First-principles data

According to HSE06, niobium replacing aluminum (NbAl) in Al3GaP4 (P-43m) (an ordered alloy) has a luminescence band width at room temperature for capture of an electron by the defect with charge +1 of 0.24 eV.